First-principles data

According to PBEsol on HSE06 geometries, the titanium–vacancy complex (Ti<sub>Zr</sub>–V<sub>O</sub>) in monoclinic zirconium oxide (charge +1, spin 1/2, on the O site with 3 Zr at a mean 2.09 Å, about C1 symmetry, nucleus: Zr with 7 O at 2.07 to 2.31 Å, 3.34 Å from the atom with the most spin) (remark: not checked against measurements) has a ⁹¹Zr quadrupole coupling constant C<sub>Q</sub> of -31.7 MHz. According to PBEsol, the band of the Al-N stretch of NH2 bonded to Al (mixed with the motion of the slab's own bonds; the lower in wavenumber of 2 such; 5 modes per cell) at the reacting site before the step N-H* + MoO2Cl2 → N-MoO2Cl* + HCl on AlN(10-10), with one NH2 on each top Al and one H on each top N (0.9 nm² cell) (remark: not checked against measurements; rough, from few k-points) has an integrated IR absorption intensity per cell, summed over both in-plane polarisations of 27 km/mol. According to HSE06, F on O's site next to a vacancy of O in cubic Y2O3 (space group Ia-3) (charge 0, spin 1/2, about C1 symmetry, nucleus: Y with 4 O at 2.22 to 2.35 Å and 1 F at 2.58 Å, with the most spin) (remark: hardly checked against measurements for such a metal; the orbital term is left out, and may be large; the isotropic part lacks core polarization) has a smallest-magnitude principal value of the ⁸⁹Y hyperfine tensor of -30.7 MHz, a ⁸⁹Y principal hyperfine coupling constant (intermediate in magnitude) of -38.0 MHz and a largest-magnitude principal component of A(⁸⁹Y) of -47.7 MHz. At the LAK ΔSCF on r²SCAN geometries level, an O atom (of a hydroxyl; neighbours Ga at 2.02 Å (which has 5 O), In at 2.14 Å (4 O), In at 2.48 Å (6 O); H at 0.977 Å; 0.98 Å from the defect) at interstitial H (charge -1; as a hydroxyl; nearest metals Ga at 2.5 Å, In at 2.5 Å, In at 2.9 Å, In at 2.9 Å and Ga at 2.9 Å) in amorphous In-Ga-O with In:Ga = 2:1 (remark: a learned potential made the glass; metals trap two of the electrons, and in HSE06 such forms are almost never as stable as charge +1; includes a lasting rearrangement of the glass; without the cell's charged background, about 0.2 eV higher per unit of positive charge) shows an O 1s core-level binding energy shift relative to the O average in the defect-free film of 1.77 eV. According to r²SCAN+rVV10, perovskite-type SrTiO<sub>3</sub> in which lead replaces 6 of the strontium atoms in 8 formula units (single SQS, zero stress, space group P4mm, pseudocubic axes a ≤ b ≤ c) (remark: not checked against measurements; the cell is polar, so this may be a frozen ferroelectric's response; omits the quantum motion that keeps real SrTiO3 non-polar; includes local shifts around the defects) has a P<sub>ionic</sub> from formal oxidation states of 47.3 μC/cm2. At the ωB97X-D3(BJ) level, the transition state of the gas-phase ligand exchange Ni(dmap)2 + Si2H6 → NiH(dmap) + CH3N(CH3)CH2CH(CH3)OSiH2SiH3 (triplet path, step 2 of 2; dmap: 1-dimethylamino-2-propoxide) shows a d(Si–O) for the bond formed by the reaction of 1.83 angstrom and a MBO(Si–O) for the bond formed during the reaction of 0.64. At the r2SCAN level, an NbOI2-type monolayer of TaOClBr (Cl above, Br below) (relaxed from a polar start) (remark: the same calculation in r2SCAN+rVV10 missed its lab check; it has no polar well) shows a polar displacement of the metals along the metal-oxygen chain axis of 0.000 angstrom. At the LAK on r²SCAN geometries level, an O atom (bonded to 3 Ga; 3.88 Å from the defect) at an O vacancy holding one H (charge +1; as H on metal; the missing O was bonded to 1 Ga and 2 Zn; nearest metals Zn at 2.0 Å, Ga at 2.1 Å, Zn at 2.3 Å, Ga at 2.9 Å and Ga at 3.2 Å) in amorphous Ga-Zn-O with Ga:Zn = 1:1 (remark: such values missed their lab check; a learned potential made the glass) shows a ¹⁷O quadrupole coupling constant (C_Q) of 5.03 MHz. At the ωB97X-D3(BJ) level, gaseous Sn(N(CH3)2)3(C2H5) shows a μ<sub>tot</sub> of 1.15 D. According to HISS, antimony on the boron site (Sb<sub>B</sub>) in cubic boron monoarsenide (space group F-43m) (μ<sub>tot</sub>(q = +1) = 1 μB, μ<sub>tot</sub>(q = 0) = 0 μB) has a mass-weighted atomic displacement between the relaxed +1 and 0 charge states of 5.30 amu^½ Å and a maximum displacement of any atom between the q = +1 and q = 0 geometries of 0.47 angstrom. At the HSE06 on r²SCAN geometries level, an O atom (bonded to 1 In and 2 Zn; 3.24 Å from the defect) at an O vacancy (charge +2; the missing O was bonded to 1 In, 1 Ga and 2 Zn; nearest metals Ga at 2.3 Å, Zn at 2.3 Å, Zn at 2.5 Å, In at 2.6 Å and Zn at 3.1 Å) in In-Ga-Zn oxide (amorphous, 3:2:1 metal atomic ratio) (remark: such values missed their lab check; a learned potential made the glass) shows a ¹⁷O quadrupole coupling constant (C_Q) of 7.02 MHz. According to PBEsol on r²SCAN geometries, an extra Y atom in hydrogenated amorphous silicon carbide (SiC:H) with 42% H (charge +1, mean over cells) (remark: not checked against measurements; the glass is a bond-switching model; a lower path may be missing) has a migration barrier over 10 Å from the lowest-energy site of 2.81 eV. According to G0W0@ωB97X-D3(BJ)//ωB97X-D3(BJ), gaseous CF2BrCF2Br (name: 1,2-dibromotetrafluoroethane) has a negative of the energy of occupied level 7 relative to vacuum, counted from the highest, degenerate levels grouped of 15.7 eV, a negative of the energy of occupied level 8 relative to vacuum, counted from the highest, degenerate levels grouped of 15.9 eV, a negative of the energy of occupied level 9 relative to vacuum, counted from the highest, degenerate levels grouped of 16.3 eV, a negative of the energy of occupied level 10 relative to vacuum, counted from the highest, degenerate levels grouped of 16.9 eV, a negative of the energy of occupied level 11 relative to vacuum, counted from the highest, degenerate levels grouped of 17.5 eV and a negative of the energy of occupied level 12 relative to vacuum, counted from the highest, degenerate levels grouped of 18.7 eV. According to HSE06 (relaxed in HSE06), hydrogen interstitial (H_i) in amorphous In-Mg oxide with In:Mg = 5:1 (remark: a learned potential made the glass; not checked against measurements; the RPA puts such levels lower in energy) has a SD over sites of the (+1/-1) CTL (hydridic H only at q = -1) of 0.20 eV. At the HSE06 at r²SCAN's lattice level, the magnesium–phosphorus complex (Mg<sub>In</sub>–P<sub>In</sub>) in zinc blende indium monophosphide (space group F-43m) (charge -1, C1 symmetry, local vibrational mode: the 3rd highest of 14 found about its light atoms) (remark: further local modes may be missing) shows a harmonic frequency calculated in the 64-atom host supercell with one k-point of 372 cm-1. At the ωB97M-V//r²SCAN+rVV10 level, the etch reaction HfF4(s) + Hdmae(g) → HfF3(dmae)(g) + HF(g) (dmae = 2-dimethylaminoethoxide) of bulk HfF4 (space group C2/c) (remark: only r2SCAN+rVV10 has a lab check's verdict) shows a net reaction energy per atom removed of 2.39 eV.